First-principles data

Bi4NO4Cl in C2/m, #12 was studied in SevenNet-0 (machine-learned potential), where its volume equals 19 A^3/atom.

TaRuIrCo in Pmmm, #47 (pressurized to 7.5 GPa) was studied in vdW-DF-cx, where its volume equals 13 A^3/atom.

Within MACE-MPA-0 (machine-learned potential), Ti2AuCuSi4 in P-4m2, #115 (pressurized to 15 GPa) is found to have a volume of 13 A^3/atom.

Cd2ZnTe3 in P-3m1 was studied in vdW-DF-cx, where its volume equals 26 A^3/atom.